First-principles data

Calculations on Cd_In in trigonal Fe₂Hf₃In₃ in P31m (1/9 substitution) with BLYP (remark: doubtful: it includes the strain energy of another functional's geometry) yield an energy of substitution of -0.13 eV.

With HSE06, we obtain for the (101) surface of Mg2Zr2Zn in I4/mmm (9.3 Å film) a density of states within about 0.2 eV of the Fermi energy of 0.658 states/eV per atom.